Simulation summary

Q: What does DFT (PBEsol) give for Ti3Co2Si3 in Cmcm?
A: The volume is 13.3 Å³/atom.

Q: What does HISS give for P_C in YRu2Zn2C in P4/mmm (substituted fraction x = 1/4)?
A: The density of states within about 0.4 eV of the Fermi level is 0.251 states/eV per atom.

Task: estimate the DFT (PBEsol) result for IrPt5Pd4Si5 in C2 (close pair).
Answer: density of states within about 0.4 eV of the Fermi level 0.326 states/eV per atom

Task: estimate the r2SCAN+D3(BJ) result for a sheet of HfSSe in C2/m (2 layers).
Answer: hole mass (harmonic mean over directions) 0.213 m_e

Task: estimate the r2SCAN meta-GGA result for a (001)-oriented surface of WInO4 in P21/c (d_slab = 8.0 Å).
Answer: density of states within about 0.2 eV of the Fermi level 0.239 states/eV per atom

Task: estimate the DFT (PBEsol) result for Cs2TeCl4Br2 in I4/mmm.
Answer: volume 33.1 Å³/atom

Task: estimate the DFT-LDA result for PtZn4Ag4 in Cm (remark: doubtful: the cells may differ in a second way, such as a distortion that only some of them made, so their differences needn't come from the stated change).
Answer: density of states within about 0.4 eV of the Fermi level 0.283 states/eV per atom

Task: estimate the r2SCAN+D3(BJ) result for an isolated sheet of BiIn2SbTe6 in Pm (2 monolayers) (remark: doubtful).
Answer: electron affinity 4.61 eV